Calculated properties

HSE06 on r2SCAN geometries run on amorphous Ga-Zn-O with Ga:Zn = 1:1, Zn atom (neighbours O at 1.95, 2.07, 2.28 and 2.48 Å; H at 1.59 Å; nearest metal Zn at 3.13 Å; 1.59 Å from the defect) at interstitial H (charge -1; as H on metal; nearest metals Zn at 1.6 Å, Ga at 2.6 Å, Zn at 2.6 Å, Zn at 3.0 Å and Ga at 3.1 Å) (remark: such values missed their lab check; a learned potential made the glass; usually not the lowest form at this charge) finished: ⁶⁷Zn quadrupole coupling constant (C_Q) = 25.4 MHz, electric-field-gradient (EFG) asymmetry η = 0.77